DFT results

amorphous 2:1:1 indium-gallium-zinc oxide, O atom (bonded to 2 In and 1 Ga at 1.85 to 2.09 Å), defect-free, quenched sample 6 | r²SCAN (remark: such values missed their lab check; a learned potential made the glass) | quadrupole coupling C_Q of ¹⁷O: 4.56 MHz | field-gradient asymmetry η: 0.37
amorphous GaZnO_x (Ga/Zn = 1/5), O atom (of a hydroxyl; neighbours Zn at 2.00 Å (which has 4 O), Zn at 2.11 Å (4 O), Zn at 2.14 Å (4 O); H at 0.972 Å; 0.97 Å from the defect) at interstitial H (charge +1; as a hydroxyl; nearest metals Zn at 2.4 Å, Zn at 2.5 Å, Zn at 2.5 Å, Zn at 2.6 Å and Zn at 2.6 Å) | HSE06 on r2SCAN geometries (remark: such values missed their lab check; a learned potential made the glass) | quadrupole coupling C_Q of ¹⁷O: -6.57 MHz | field-gradient asymmetry η: 0.12
amorphous In-Ga-Zn oxide (In:Ga:Zn = 2:2:1), O atom (bonded to 1 In, 1 Ga and 1 Zn; 3.50 Å from the defect) at interstitial H (charge +1; as a hydroxyl; nearest metals In at 2.3 Å, In at 2.6 Å, In at 2.7 Å, In at 2.7 Å and Ga at 3.0 Å) | HSE06 on r2SCAN geometries (remark: such values missed their lab check; a learned potential made the glass; includes a lasting rearrangement of the glass) | quadrupole coupling C_Q of ¹⁷O: 6.10 MHz
low-density non-crystalline InGaZnO₄ (mass density 5.53 g/cm³), O atom (bonded to 2 Ga and 1 Zn; 2.94 Å from the defect) at interstitial H (charge -1; as a hydroxyl; nearest metals Zn at 2.4 Å, Zn at 2.4 Å, Ga at 2.5 Å, In at 2.9 Å and Ga at 2.9 Å) | LAK on r2SCAN geometries (remark: such values missed their lab check; a learned potential made the glass; metals trap two of the electrons, and in HSE06 such forms are almost never as stable as charge +1; includes a lasting rearrangement of the glass) | quadrupole coupling C_Q of ¹⁷O: 3.78 MHz
glassy In₂O₃, O atom (bonded to 4 In; 3.77 Å from the defect) at interstitial H (charge +1; as a hydroxyl; nearest metals In at 2.5 Å, In at 2.6 Å, In at 2.7 Å, In at 2.7 Å and In at 2.7 Å) | LAK on r2SCAN geometries (remark: such values missed their lab check; a learned potential made the glass; the sign means little, as η is near 1) | quadrupole coupling C_Q of ¹⁷O: -1.88 MHz
amorphous InZnO_x (In/Zn = 1/1), O atom (bonded to 4 Zn; 2.95 Å from the defect) at interstitial H (charge -1; as H on metal; nearest metals Zn at 1.7 Å, In at 1.8 Å, In at 3.1 Å, Zn at 3.1 Å and In at 3.3 Å) | LAK on r2SCAN geometries (remark: such values missed their lab check; a learned potential made the glass; usually not the lowest form at this charge; includes a lasting rearrangement of the glass) | quadrupole coupling C_Q of ¹⁷O: 1.78 MHz
amorphous InZnO_x (In/Zn = 1/5), O atom (bonded to 1 In and 3 Zn; 3.02 Å from the defect) at interstitial H (charge +1; as a hydroxyl; nearest metals Zn at 2.5 Å, Zn at 2.5 Å, Zn at 2.6 Å, Zn at 2.7 Å and Zn at 2.8 Å) | LAK on r2SCAN geometries (remark: such values missed their lab check; a learned potential made the glass; includes a lasting rearrangement of the glass; the sign means little, as η is near 1) | quadrupole coupling C_Q of ¹⁷O: 2.23 MHz
amorphous In-Ga-Zn oxide (In:Ga:Zn = 4:1:1), O atom (neighbours In at 2.06 Å (which has 5 O), In at 2.11 Å (5 O), In at 2.12 Å (5 O); 2.57 Å from the defect) at an O vacancy holding one H (charge +1; as H on metal; the missing O was bonded to 2 In and 2 Ga; nearest metals Ga at 1.8 Å, Ga at 2.0 Å, In at 2.3 Å, In at 2.4 Å and Ga at 3.4 Å) | HSE06 on r2SCAN geometries (remark: such values missed their lab check; a learned potential made the glass) | quadrupole coupling C_Q of ¹⁷O: 4.94 MHz | field-gradient asymmetry η: 0.29
amorphous 10:1:1 indium-gallium-zinc oxide, O atom (bonded to 3 In at 2.06 to 2.18 Å) (the higher in coupling of 2 such), defect-free, quenched sample 1 | LAK on r2SCAN geometries (remark: such values missed their lab check; a learned potential made the glass) | quadrupole coupling C_Q of ¹⁷O: 5.43 MHz
amorphous 4:2:3 indium-gallium-zinc oxide, O atom (bonded to 2 Ga and 1 Zn; 2.55 Å from the defect) at interstitial H (charge +1; as a hydroxyl; nearest metals In at 2.7 Å, Ga at 2.7 Å, In at 2.8 Å, In at 2.8 Å and Ga at 3.2 Å) | LAK on r2SCAN geometries (remark: such values missed their lab check; a learned potential made the glass) | quadrupole coupling C_Q of ¹⁷O: 3.33 MHz
amorphous 1:1:4 indium-gallium-zinc oxide, O atom (bonded to 2 Ga and 2 Zn at 1.87 to 2.25 Å), defect-free, quenched sample 4 | r²SCAN (remark: such values missed their lab check; a learned potential made the glass; the sign means little, as η is near 1) | quadrupole coupling C_Q of ¹⁷O: 2.49 MHz | field-gradient asymmetry η: 0.91
amorphous In-Ga oxide (In:Ga = 3:1), O atom (bonded to 2 In and 1 Ga; 3.28 Å from the defect) at an O vacancy (charge 0; the missing O was bonded to 4 In; nearest metals In at 1.8 Å, In at 2.2 Å, In at 2.3 Å, In at 2.4 Å and Ga at 3.6 Å) | HSE06 on r2SCAN geometries (remark: such values missed their lab check; a learned potential made the glass) | quadrupole coupling C_Q of ¹⁷O: 4.68 MHz
amorphous 3:1:1 indium-gallium-zinc oxide, O atom (bonded to 1 In, 1 Ga and 1 Zn; 3.21 Å from the defect) at an O vacancy holding one H (charge -1; as H on metal; the missing O was bonded to 2 In and 2 Zn; nearest metals Zn at 2.0 Å, In at 2.3 Å, In at 2.4 Å, Ga at 2.5 Å and Zn at 2.6 Å) | LAK on r2SCAN geometries (remark: such values missed their lab check; a learned potential made the glass; it may ionize in a larger cell; metals trap two of the electrons, and in HSE06 such forms are almost never as stable as charge +1) | quadrupole coupling C_Q of ¹⁷O: 4.33 MHz
amorphous 1:3:2 indium-gallium-zinc oxide, O atom (bonded to 1 In and 3 Ga; to 3 Ga without the defect; 2.45 Å from the defect) at an O vacancy holding one H (charge -1; as H on metal; the missing O was bonded to 2 In and 1 Ga; nearest metals Ga at 1.8 Å, In at 1.8 Å, In at 2.0 Å, Ga at 3.2 Å and Ga at 3.2 Å) | HSE06 on r2SCAN geometries (remark: such values missed their lab check; a learned potential made the glass; it may ionize in a larger cell; metals trap two of the electrons, and in HSE06 such forms are almost never as stable as charge +1) | quadrupole coupling C_Q of ¹⁷O: 3.67 MHz
amorphous InGaO_x (In/Ga = 1/2), O atom (bonded to 1 In and 2 Ga; 2.71 Å from the defect) at an O vacancy holding one H (charge -1; as H on metal; the missing O was bonded to 4 Ga; nearest metals Ga at 1.7 Å, Ga at 2.0 Å, Ga at 2.2 Å, Ga at 2.2 Å and Ga at 3.3 Å) | HSE06 on r2SCAN geometries (remark: such values missed their lab check; a learned potential made the glass; it may ionize in a larger cell; metals trap two of the electrons, and in HSE06 such forms are almost never as stable as charge +1) | quadrupole coupling C_Q of ¹⁷O: 5.53 MHz
amorphous 1:3:6 indium-gallium-zinc oxide, O atom (bonded to 1 Ga and 2 Zn; 1.73 Å from the defect) at interstitial H (charge +1; as a hydroxyl; nearest metals Zn at 2.4 Å, Zn at 2.5 Å, Zn at 2.7 Å, Ga at 2.9 Å and In at 2.9 Å) | LAK on r2SCAN geometries (remark: such values missed their lab check; a learned potential made the glass) | quadrupole coupling C_Q of ¹⁷O: -3.89 MHz
amorphous InZnO_x (In/Zn = 1/3), O atom (bonded to 3 In and 1 Zn at 2.07 to 2.39 Å), defect-free, quenched sample 1 | r²SCAN (remark: such values missed their lab check; a learned potential made the glass) | quadrupole coupling C_Q of ¹⁷O: -4.16 MHz | field-gradient asymmetry η: 0.79
amorphous In-Ga-Zn oxide (In:Ga:Zn = 1:1:2), O atom (bonded to 1 In, 1 Ga and 2 Zn; 2.76 Å from the defect) at interstitial H (charge +1; as a hydroxyl; nearest metals Ga at 2.3 Å, Zn at 2.4 Å, Zn at 2.5 Å, Zn at 2.6 Å and In at 3.1 Å) | r²SCAN (remark: such values missed their lab check; a learned potential made the glass) | quadrupole coupling C_Q of ¹⁷O: 2.39 MHz | field-gradient asymmetry η: 0.83
amorphous 5:1:3 indium-gallium-zinc oxide, O atom (bonded to 2 In, 1 Ga and 1 Zn; 2.94 Å from the defect) at an O vacancy holding one H (charge +1; as H on metal; the missing O was bonded to 1 Ga and 2 Zn; nearest metals Ga at 1.8 Å, Zn at 2.0 Å, Zn at 2.3 Å, Zn at 2.9 Å and Zn at 3.2 Å) | r²SCAN (remark: such values missed their lab check; a learned potential made the glass) | quadrupole coupling C_Q of ¹⁷O: 2.10 MHz | field-gradient asymmetry η: 0.61
amorphous GaZnO_x (Ga/Zn = 1/1), O atom (bonded to 1 Ga and 3 Zn at 1.89 to 2.05 Å), defect-free, quenched sample 1 | r²SCAN (remark: such values missed their lab check; a learned potential made the glass) | quadrupole coupling C_Q of ¹⁷O: 2.49 MHz | field-gradient asymmetry η: 0.25
amorphous 3:2:1 indium-gallium-zinc oxide, O atom (bonded to 3 In and 1 Ga at 1.95 to 2.39 Å), defect-free, quenched sample 2 | LAK on r2SCAN geometries (remark: such values missed their lab check; a learned potential made the glass; the sign means little, as η is near 1) | quadrupole coupling C_Q of ¹⁷O: -1.84 MHz
amorphous 3:1:2 indium-gallium-zinc oxide, O atom (bonded to 2 In, 1 Ga and 1 Zn; 3.88 Å from the defect) at interstitial H (charge +1; as a hydroxyl; nearest metals In at 2.4 Å, In at 2.6 Å, In at 2.8 Å, In at 2.9 Å and In at 3.4 Å) | r²SCAN (remark: such values missed their lab check; a learned potential made the glass) | quadrupole coupling C_Q of ¹⁷O: 2.62 MHz | field-gradient asymmetry η: 0.15
amorphous 1:2:1 indium-gallium-zinc oxide, O atom (bonded to 2 Ga and 1 Zn; 3.20 Å from the defect) at interstitial H (charge -1; as a hydroxyl; nearest metals Ga at 2.3 Å, Zn at 2.3 Å, In at 2.6 Å, Ga at 2.8 Å and Ga at 3.0 Å) | HSE06 on r2SCAN geometries (remark: such values missed their lab check; a learned potential made the glass; it may ionize in a larger cell; metals trap two of the electrons, and in HSE06 such forms are almost never as stable as charge +1) | quadrupole coupling C_Q of ¹⁷O: 5.77 MHz
amorphous 2:1:2 indium-gallium-zinc oxide, O atom (bonded to 2 Ga and 1 Zn at 1.79 to 1.99 Å), defect-free, quenched sample 4 | r2SCAN with semicore states (remark: such values missed their lab check; a learned potential made the glass) | quadrupole coupling C_Q of ¹⁷O: -4.55 MHz